DFT results

crystal  symmetry  theory  shear modulus [GPa]  Young's modulus [GPa]
PbNiF6  R-3  r2SCAN+U  26  62
double perovskite Ba2NiMoO6  Fm-3m  r2SCAN+U  77  195